DFT-r2SCAN run on Li2HfTiIr2Sn2 (space group P-4m2) finished: effective mass of conduction electrons within the a–b plane = 1.3 m_0, electron effective mass along c = 0.83 m_0
r2SCAN+rVV10 run on Li₃Tl₃MgBr₈ (lithium thallium magnesium bromide) (space group R-3m, #166) finished: effective mass of conduction electrons within the a–b plane = 0.47 m_0, electron effective mass along c = 0.38 m_0
DFT-r2SCAN run on CdNa₂SiO₄ (space group I-4, #82) finished: effective mass of conduction electrons within the a–b plane = 0.46 m_0, electron effective mass along c = 0.42 m_0
r2SCAN+rVV10 run on C₁₄H₁₂Cl₃N₅Os (space group C2/c, #15) finished: effective mass of electrons in the [10−1] direction = 0.95 m_0
r2SCAN+rVV10 run on C8H8O (space group P21/c) finished: electron effective mass in a direction tilted 13 degrees from the a axis = 2.4 m_0, me* along b = 2.4 m_0, effective mass of electrons at an angle of 13° to the normal of the ab plane = 3.9 m_0
r2SCAN+rVV10 run on Sr₃AsN (space group P2₁/m, #11) finished: electron effective mass along a direction 10° from [001] = 0.25 m_0, me* at 10° from the (100) plane normal = 0.26 m_0, me* along b = 0.32 m_0
r2SCAN+rVV10 run on C₁₄H₁₇N₃ (space group P-1, #2) finished: electron effective mass along an axis tilted 25 degrees from [10−1] = 4.9 m_0, electron effective mass along an axis tilted 8 degrees from [101] = 5.4 m_0